Relaxed structures from a DFT study of Re on Si's site at the perfect 60° dislocation in Si (Fd-3m)

They can include metastable forms and reference structures, such as a clean host or a free molecule. Learned potentials proposed many of the starting structures, and made any amorphous part.

The defect in the dipole's cell (ReSi575), relaxed in r2SCAN:
576
Lattice="18.2425 -18.9558 -1.0481 21.6862 18.9558 0.6063 0 0 15.3992" pbc="T T T"
Si 23.824 -0.403 -0.184
Si 25.963 0.443 -0.197
Si 17.627 -2.761 -0.064
Si 19.82 -16.2 0.008
Si 22.106 -15.401 0.021
Si 20.05 -6.721 0.049
Si 22.262 -5.926 0.047
Si 15.476 -3.596 0.004
Si 22.099 -3.56 -0.032
Si 24.305 -2.742 -0.013
Si 15.475 -15.435 0.061
Si 15.634 -13.083 0.133
Si 22.274 -13.032 0.07
Si 17.84 -12.251 0.086
Si 24.548 -12.268 0.11
Si 17.89 -9.891 0.105
Si 24.596 -9.873 0.106
Si 20.101 -9.086 0.08
Si 13.499 -6.833 0.143
Si 26.847 -6.646 0.118
Si 15.642 -5.949 0.084
Si 29.112 -3.325 0.135
Si 11.298 -3.176 0.14
Si 13.539 -9.151 0.172
Si 26.853 -9.071 0.165
Si 29.105 -5.768 0.185
Si 11.34 -9.883 0.342
Si 31.546 -2.644 0.342
Si 10.893 -0.928 0.329
Si 32.226 -0.33 0.439
Si 9.128 -6.141 0.48
Si 38.795 -0.425 0.511
Si 34.5 0.393 0.512
Si 6.913 -6.784 0.604
Si 9.144 -3.856 0.589
Si 34.942 2.728 0.724
Si 4.993 -2.744 0.755
Si 30.792 3.838 0.889
Si 33.022 6.768 0.877
Si 5.435 -0.409 0.968
Si 7.71 0.313 1.037
Si 1.144 0.412 0.972
Si 30.808 6.123 1.002
Si 29.047 0.907 1.144
Si 8.4 2.622 1.132
Si 28.597 9.866 1.14
Si 28.638 3.155 1.337
Si 10.843 3.293 1.341
Si 10.842 5.746 1.295
Si 26.438 6.816 1.337
Si 13.088 9.057 1.315
Si 26.397 9.135 1.308
Si 24.302 13.069 1.348
Si 17.676 5.912 1.433
Si 24.294 5.937 1.398
Si 13.097 6.633 1.362
Si 19.888 6.709 1.432
Si 19.835 9.073 1.4
Si 15.343 9.863 1.374
Si 22.047 9.878 1.375
Si 22.096 12.239 1.394
Si 15.389 12.259 1.366
Si 17.664 13.02 1.412
Si 24.46 15.421 1.418
Si 15.623 2.725 1.495
Si 22.311 2.746 1.544
Si 17.833 3.546 1.516
Si 24.461 3.584 1.477
Si 17.835 15.389 1.462
Si 20.119 16.187 1.475
Si 13.976 -0.455 1.673
Si 20.54 -0.413 1.726
Si 27.186 -0.302 1.75
Si 16.115 0.389 1.662
Si 22.719 0.404 1.733
Si 18.753 -15.4 1.943
Si 18.752 -3.567 1.879
Si 25.545 -3.499 1.94
Si 14.375 -2.806 1.922
Si 20.937 -2.761 1.87
Si 16.516 -16.239 1.966
Si 18.928 -13.039 2.001
Si 21.167 -12.237 1.995
Si 21.221 -9.868 2.005
Si 16.795 -9.098 2.035
Si 23.459 -9.079 2.021
Si 16.738 -6.744 2.01
Si 23.423 -6.698 1.984
Si 18.923 -5.928 1.966
Si 25.658 -5.884 2.02
Si 12.362 -3.906 2.045
Si 27.791 -2.617 1.993
Si 14.573 -12.263 2.065
Si 14.611 -9.926 2.094
Si 27.975 -9.919 2.11
Si 30.23 -6.624 2.134
Si 12.435 -6.188 2.12
Si 32.52 -5.883 2.242
Si 10.236 -9.163 2.304
Si 32.64 -3.496 2.278
Si 34.988 -2.765 2.346
Si 31.168 0.705 2.263
Si 10.23 -6.863 2.366
Si 35.497 -0.433 2.435
Si 8.127 -2.948 2.547
Si 37.766 0.379 2.453
Si 5.866 -5.962 2.551
Si 5.941 -3.636 2.65
Si 33.95 3.611 2.665
Si 10.847 -0.895 2.774
Si 31.746 2.931 2.758
Si 34.053 5.941 2.774
Si 2.19 -0.396 2.898
Si 4.478 0.407 2.936
Si 8.569 -0.666 2.958
Si 4.952 2.744 2.994
Si 29.715 6.826 2.975
Si 29.697 9.129 3.037
Si 7.299 3.468 3.059
Si 7.42 5.859 3.092
Si 27.55 6.045 3.244
Si 9.71 6.602 3.197
Si 11.966 9.9 3.222
Si 25.309 9.936 3.226
Si 12.15 2.626 3.322
Si 14.287 5.875 3.307
Si 16.521 6.691 3.346
Si 23.19 6.73 3.32
Si 16.481 9.072 3.308
Si 23.135 9.084 3.295
Si 18.72 9.859 3.325
Si 18.773 12.229 3.334
Si 25.345 12.262 3.26
Si 21.014 13.029 3.33
Si 25.56 2.792 3.418
Si 14.398 3.493 3.385
Si 21.178 3.557 3.449
Si 27.649 3.72 3.37
Si 21.006 5.917 3.364
Si 21.193 15.39 3.39
Si 23.436 16.221 3.372
Si 12.691 0.308 3.501
Si 18.993 2.747 3.463
Si 17.222 -0.423 3.629
Si 19.387 0.4 3.622
Si 23.929 -0.392 3.681
Si 26.098 0.483 3.681
Si 15.484 -3.601 3.849
Si 22.111 -3.553 3.814
Si 17.632 -2.766 3.793
Si 24.329 -2.741 3.838
Si 19.819 -16.197 3.858
Si 15.46 -15.434 3.898
Si 22.102 -15.394 3.87
Si 22.272 -13.027 3.919
Si 17.838 -12.252 3.934
Si 20.102 -9.084 3.928
Si 20.052 -6.718 3.895
Si 15.64 -5.956 3.939
Si 22.266 -5.922 3.896
Si 11.22 -2.996 3.854
Si 15.628 -13.079 3.971
Si 24.545 -12.264 3.958
Si 17.889 -9.891 3.953
Si 24.594 -9.871 3.956
Si 26.851 -9.073 4.016
Si 13.511 -6.873 4.048
Si 26.841 -6.648 3.971
Si 29.094 -5.765 4.032
Si 29.079 -3.315 3.983
Si 13.542 -9.183 4.052
Si 11.336 -9.907 4.197
Si 31.506 -2.647 4.187
Si 32.054 -0.309 4.207
Si 9.137 -6.095 4.318
Si 34.398 0.404 4.324
Si 6.923 -6.756 4.446
Si 9.137 -3.797 4.413
Si 38.804 -0.43 4.366
Si 5.018 -2.746 4.622
Si 34.918 2.729 4.558
Si 33.012 6.74 4.735
Si 1.131 0.418 4.816
Si 30.799 3.779 4.766
Si 5.536 -0.42 4.858
Si 30.798 6.077 4.864
Si 7.88 0.292 4.975
Si 8.433 2.628 4.993
Si 28.6 9.891 4.984
Si 26.426 6.858 5.132
Si 26.394 9.168 5.129
Si 10.858 3.3 5.2
Si 10.848 5.75 5.15
Si 24.295 5.944 5.239
Si 13.1 6.635 5.212
Si 13.089 9.059 5.167
Si 15.345 9.86 5.225
Si 22.048 9.878 5.228
Si 22.098 12.24 5.248
Si 15.391 12.253 5.224
Si 24.309 13.065 5.21
Si 15.613 2.724 5.343
Si 28.715 2.976 5.327
Si 24.451 3.59 5.328
Si 17.673 5.908 5.285
Si 19.887 6.706 5.286
Si 19.836 9.072 5.253
Si 17.665 13.015 5.262
Si 17.836 15.381 5.312
Si 24.476 15.42 5.283
Si 20.118 16.183 5.323
Si 22.303 2.752 5.386
Si 17.829 3.54 5.367
Si 13.844 -0.501 5.496
Si 16.012 0.376 5.497
Si 22.717 0.409 5.549
Si 20.552 -0.413 5.556
Si 18.759 -3.57 5.73
Si 20.943 -2.762 5.716
Si 27.245 -0.325 5.679
Si 16.501 -16.235 5.81
Si 18.745 -15.403 5.792
Si 21.164 -12.24 5.847
Si 23.42 -6.702 5.836
Si 18.931 -5.93 5.816
Si 12.29 -3.738 5.809
Si 25.542 -3.507 5.799
Si 14.377 -2.809 5.761
Si 18.923 -13.042 5.851
Si 14.59 -12.277 5.92
Si 21.218 -9.871 5.856
Si 16.8 -9.096 5.885
Si 23.457 -9.083 5.873
Si 16.746 -6.741 5.86
Si 12.387 -6.063 5.936
Si 25.656 -5.89 5.879
Si 27.792 -2.643 5.867
Si 14.628 -9.95 5.954
Si 27.976 -9.914 5.962
Si 30.226 -6.613 5.989
Si 10.239 -9.145 6.144
Si 32.517 -5.872 6.09
Si 32.635 -3.48 6.126
Si 10.221 -6.843 6.205
Si 34.983 -2.76 6.187
Si 35.456 -0.422 6.249
Si 31.366 0.646 6.226
Si 37.745 0.382 6.284
Si 5.883 -5.957 6.407
Si 8.188 -2.949 6.421
Si 29.088 0.878 6.413
Si 5.985 -3.627 6.514
Si 33.994 3.619 6.53
Si 31.808 2.929 6.633
Si 34.07 5.946 6.63
Si 2.17 -0.392 6.728
Si 4.438 0.419 6.745
Si 4.951 2.75 6.835
Si 29.707 6.847 6.815
Si 8.77 -0.724 6.916
Si 7.299 3.483 6.899
Si 7.419 5.869 6.938
Si 29.7 9.146 6.877
Si 9.709 6.609 7.046
Si 27.574 3.891 7.133
Si 27.501 6.172 7.059
Si 23.142 9.084 7.146
Si 11.966 9.908 7.07
Si 25.326 9.911 7.086
Si 25.363 12.249 7.116
Si 12.152 2.595 7.181
Si 14.395 3.483 7.237
Si 14.284 5.867 7.158
Si 21.015 5.915 7.215
Si 16.518 6.686 7.196
Si 23.2 6.73 7.17
Si 16.479 9.067 7.16
Si 18.717 9.857 7.176
Si 18.769 12.226 7.186
Si 21.009 13.026 7.18
Si 21.184 15.387 7.238
Si 23.42 16.225 7.214
Si 18.998 2.747 7.312
Si 25.558 2.793 7.252
Si 21.184 3.554 7.302
Si 17.221 -0.418 7.444
Si 12.754 0.281 7.424
Si 23.823 -0.403 7.515
Si 19.399 0.399 7.453
Si 25.96 0.448 7.505
Si 17.627 -2.761 7.635
Si 19.82 -16.2 7.707
Si 22.106 -15.401 7.72
Si 20.05 -6.721 7.748
Si 22.262 -5.925 7.748
Si 15.476 -3.596 7.703
Si 22.105 -3.559 7.662
Si 24.312 -2.74 7.687
Si 15.474 -15.435 7.762
Si 15.633 -13.084 7.832
Si 22.274 -13.032 7.77
Si 17.839 -12.251 7.786
Si 24.548 -12.267 7.811
Si 17.89 -9.891 7.804
Si 24.597 -9.873 7.808
Si 20.101 -9.085 7.78
Si 13.499 -6.833 7.843
Si 26.848 -6.644 7.827
Si 15.642 -5.949 7.783
Si 11.298 -3.176 7.84
Si 13.539 -9.151 7.872
Si 26.853 -9.07 7.869
Si 29.102 -5.759 7.892
Si 29.099 -3.311 7.86
Si 11.34 -9.883 8.041
Si 10.893 -0.928 8.029
Si 31.536 -2.646 8.055
Si 32.221 -0.335 8.149
Si 9.128 -6.141 8.18
Si 38.793 -0.425 8.21
Si 34.495 0.391 8.217
Si 6.914 -6.784 8.304
Si 9.144 -3.856 8.289
Si 34.941 2.727 8.425
Si 4.993 -2.744 8.456
Si 30.792 3.838 8.59
Si 33.022 6.768 8.577
Si 5.435 -0.409 8.667
Si 7.71 0.313 8.737
Si 1.143 0.412 8.671
Si 30.808 6.122 8.702
Si 8.4 2.622 8.832
Si 28.597 9.866 8.839
Si 29.034 0.907 8.86
Si 28.639 3.156 9.037
Si 10.843 3.293 9.041
Si 10.842 5.746 8.996
Si 26.438 6.818 9.037
Si 13.087 9.057 9.014
Si 26.397 9.136 9.008
Si 24.302 13.069 9.048
Si 17.677 5.912 9.133
Si 24.295 5.935 9.096
Si 13.096 6.633 9.058
Si 19.889 6.709 9.132
Si 19.835 9.073 9.101
Si 15.342 9.863 9.073
Si 22.047 9.878 9.076
Si 22.096 12.238 9.095
Si 15.386 12.259 9.075
Si 17.661 13.02 9.111
Si 24.46 15.421 9.119
Si 15.624 2.725 9.195
Si 22.312 2.746 9.243
Si 17.833 3.546 9.215
Si 24.464 3.583 9.175
Si 17.829 15.389 9.162
Si 20.115 16.187 9.173
Si 13.976 -0.455 9.372
Si 20.54 -0.413 9.425
Si 27.169 -0.315 9.439
Si 16.116 0.388 9.361
Si 22.719 0.404 9.433
Si 18.753 -15.399 9.642
Si 18.756 -3.567 9.577
Si 25.551 -3.492 9.638
Si 14.376 -2.806 9.622
Si 20.941 -2.761 9.566
Si 16.517 -16.238 9.666
Si 18.928 -13.039 9.7
Si 21.167 -12.237 9.695
Si 21.222 -9.868 9.704
Si 16.795 -9.097 9.734
Si 23.459 -9.077 9.722
Si 16.739 -6.743 9.709
Si 23.427 -6.696 9.684
Si 18.924 -5.928 9.665
Si 25.66 -5.879 9.728
Si 12.363 -3.906 9.745
Si 14.573 -12.263 9.764
Si 14.611 -9.926 9.794
Si 27.976 -9.918 9.813
Si 30.224 -6.623 9.846
Si 12.435 -6.188 9.82
Si 27.813 -2.622 9.756
Si 32.512 -5.879 9.944
Si 10.236 -9.163 10.004
Si 32.627 -3.494 9.996
Si 34.979 -2.764 10.045
Si 31.165 0.698 9.975
Si 10.23 -6.863 10.066
Si 35.499 -0.433 10.139
Si 8.127 -2.949 10.247
Si 37.766 0.38 10.152
Si 5.865 -5.962 10.251
Si 5.941 -3.636 10.35
Si 33.95 3.611 10.366
Si 10.847 -0.895 10.474
Si 31.747 2.925 10.456
Si 34.054 5.941 10.473
Si 2.189 -0.397 10.597
Si 4.477 0.407 10.635
Si 8.569 -0.666 10.658
Si 4.952 2.744 10.693
Si 29.715 6.826 10.675
Si 29.697 9.128 10.736
Si 7.299 3.468 10.759
Si 7.42 5.859 10.793
Si 27.549 6.045 10.944
Si 9.709 6.603 10.897
Si 11.966 9.902 10.918
Si 25.308 9.936 10.926
Si 12.15 2.626 11.021
Si 14.286 5.877 11.006
Si 16.521 6.692 11.045
Si 23.191 6.727 11.02
Si 16.48 9.073 11.009
Si 23.136 9.082 10.995
Si 18.719 9.86 11.025
Si 18.77 12.23 11.035
Si 25.345 12.262 10.96
Si 21.012 13.029 11.029
Si 25.56 2.79 11.116
Si 14.398 3.495 11.084
Si 21.179 3.557 11.148
Si 27.648 3.721 11.069
Si 21.006 5.916 11.064
Si 21.189 15.391 11.088
Si 23.433 16.221 11.071
Si 12.691 0.308 11.201
Si 18.995 2.747 11.162
Si 17.223 -0.423 11.329
Si 19.388 0.399 11.322
Si 23.928 -0.391 11.379
Si 26.098 0.483 11.375
Si 15.487 -3.601 11.548
Si 22.112 -3.551 11.512
Si 17.635 -2.766 11.492
Si 24.326 -2.739 11.531
Si 19.819 -16.197 11.558
Si 15.463 -15.43 11.597
Si 22.101 -15.394 11.569
Si 22.271 -13.028 11.618
Si 17.84 -12.251 11.633
Si 20.103 -9.083 11.627
Si 20.055 -6.717 11.595
Si 15.641 -5.956 11.639
Si 22.269 -5.92 11.595
Si 11.221 -2.996 11.553
Si 15.63 -13.077 11.671
Si 24.544 -12.265 11.657
Si 17.89 -9.889 11.653
Si 24.595 -9.873 11.655
Si 26.847 -9.07 11.715
Si 13.512 -6.873 11.747
Si 26.853 -6.644 11.668
Si 29.099 -5.691 11.727
Re 29.077 -3.302 11.701
Si 13.543 -9.183 11.751
Si 11.337 -9.907 11.897
Si 31.442 -2.648 11.892
Si 32.083 -0.325 11.907
Si 9.137 -6.095 12.017
Si 34.404 0.412 12.026
Si 6.923 -6.757 12.146
Si 9.137 -3.797 12.113
Si 38.804 -0.43 12.064
Si 5.017 -2.746 12.321
Si 34.924 2.734 12.259
Si 33.013 6.741 12.434
Si 1.131 0.418 12.515
Si 30.801 3.779 12.463
Si 5.536 -0.421 12.557
Si 30.799 6.076 12.563
Si 7.879 0.292 12.674
Si 8.433 2.628 12.693
Si 28.6 9.89 12.683
Si 10.848 5.751 12.85
Si 26.425 6.857 12.832
Si 26.394 9.168 12.829
Si 10.858 3.301 12.899
Si 24.296 5.94 12.941
Si 13.099 6.638 12.911
Si 13.087 9.062 12.866
Si 15.343 9.863 12.925
Si 22.048 9.878 12.927
Si 22.097 12.24 12.947
Si 15.386 12.255 12.923
Si 24.308 13.065 12.909
Si 15.613 2.725 13.042
Si 28.718 2.974 13.023
Si 24.453 3.585 13.029
Si 17.673 5.908 12.985
Si 19.887 6.706 12.985
Si 19.835 9.072 12.952
Si 17.66 13.016 12.962
Si 17.831 15.383 13.011
Si 24.474 15.42 12.982
Si 20.114 16.184 13.021
Si 22.303 2.751 13.087
Si 17.829 3.54 13.066
Si 13.844 -0.5 13.196
Si 16.012 0.377 13.197
Si 22.718 0.408 13.247
Si 20.552 -0.414 13.257
Si 18.76 -3.57 13.431
Si 20.945 -2.762 13.416
Si 27.24 -0.326 13.37
Si 16.503 -16.234 13.509
Si 18.746 -15.403 13.492
Si 21.164 -12.24 13.546
Si 23.423 -6.702 13.535
Si 18.932 -5.929 13.515
Si 12.29 -3.738 13.508
Si 25.523 -3.506 13.497
Si 14.378 -2.809 13.46
Si 27.786 -2.661 13.537
Si 18.924 -13.041 13.55
Si 14.591 -12.276 13.62
Si 21.218 -9.871 13.555
Si 16.801 -9.095 13.585
Si 23.456 -9.083 13.571
Si 16.748 -6.74 13.56
Si 12.387 -6.063 13.636
Si 25.657 -5.89 13.569
Si 14.629 -9.95 13.654
Si 27.978 -9.913 13.658
Si 30.226 -6.616 13.674
Si 10.239 -9.145 13.843
Si 32.512 -5.866 13.788
Si 32.643 -3.473 13.805
Si 10.221 -6.843 13.905
Si 34.987 -2.758 13.891
Si 35.464 -0.421 13.945
Si 31.374 0.647 13.911
Si 37.748 0.383 13.984
Si 5.883 -5.957 14.107
Si 8.188 -2.948 14.121
Si 29.091 0.872 14.097
Si 5.984 -3.627 14.213
Si 33.994 3.621 14.228
Si 31.808 2.928 14.331
Si 34.071 5.947 14.329
Si 2.169 -0.392 14.428
Si 4.438 0.419 14.445
Si 4.951 2.75 14.535
Si 29.707 6.846 14.514
Si 8.769 -0.723 14.615
Si 7.298 3.483 14.599
Si 7.42 5.869 14.637
Si 29.7 9.146 14.576
Si 9.709 6.61 14.745
Si 27.575 3.887 14.831
Si 27.502 6.169 14.759
Si 23.141 9.084 14.845
Si 11.968 9.908 14.774
Si 25.326 9.911 14.786
Si 25.363 12.249 14.815
Si 12.152 2.595 14.88
Si 14.394 3.485 14.937
Si 14.283 5.869 14.858
Si 21.014 5.914 14.915
Si 16.517 6.687 14.896
Si 23.2 6.73 14.87
Si 16.478 9.068 14.858
Si 18.716 9.858 14.875
Si 18.768 12.227 14.884
Si 21.007 13.027 14.879
Si 21.182 15.388 14.936
Si 23.419 16.225 14.913
Si 18.997 2.747 15.012
Si 25.559 2.791 14.958
Si 21.183 3.553 15.001
Si 17.221 -0.418 15.145
Si 12.753 0.282 15.124
Si 19.399 0.399 15.152
